Compound; Space group; System; Theory; Remark; Magnetization M [μB/atom]
MnFeGe₂; P6/mmm; biaxially strained by +1% in the (0001) plane; LDA; -; 0.7
Na₄IrO₄; I4/m; -; LDA; -; 0.3
MnAu; Pm3̄m; uniaxially strained by +1% along [001]; LDA+SOC; -; 0.0
Fe₂AsI; -; nanosheet; PBE; -; 1.3
Na₄AuFeO₅; Cmcm; -; r²SCAN; -; 0.0
Mn4GaAlP4; C2/m; -; r²SCAN; -; 0.8
TiOHCl; Pmm2; biaxially strained by -1.6% in the (001) plane; PBE; -; 0.2
Mg₂ScV; Pmmm; FM state; PW91; -; 0.7
manganese monosulfide; P6₃/mmc; uniaxially strained by -0.8% along [112̄0]; SCAN; -; 0.0
CrFeNi2; Pmmm; +1.6% biaxial strain in the (001) plane, other dimensions held; PBE; -; 0.0
Fe₃GeS₄O; P6̄m2; -; HSE06; -; 1.3
Ba₂ZrMoO₆; Fm3̄m; -; PBEsol; -; 0.1
CsMoIn₂F₆; Fm3̄m; -; PBEsol; -; 0.3
Ag₂CoSnS₄; Fmm2; -; HSEsol; -; 0.0
C14 TaCo₂; -; FM state; RPBE; -; 0.2
MnP-type FeAs; Pnma; at 10 GPa; r²SCAN; -; 0.0
ScVZn₂; P4/mmm; FM state; LDA; doubtful: it relaxed to a cell whose proportions differ from the given one's by over 8%; 0.0
ScFeO₃; P4mm; -; r²SCAN; not the ground state; 1.0
VCo₂Ge; Fm3̄m; -; PBE; -; 0.7
Hg₂Fe₂Nb₂O₉; P3̄c1; -; PBE+U; -; 0.0
Ca₃LaFe₈; P4̄m2; -; PBE; -; 1.1
Mn3Fe5; Cmm2; at 3 GPa; PBEsol; -; 1.6
Ti₂Ni₂₁B₆; Fm3̄m; -; PBE; -; 0.0
Co₃Ni₃Cd₂C₂; P4mm; -; LDA; -; 0.0